## Os [P63/mmc], dissolved Au
PBEsol on r2SCAN geometries results
remark: the same calculation in r2SCAN missed its lab check on differences between solutes
activation energy for vacancy-mediated diffusion at equilibrium, referenced to the most stable site: 6.12 eV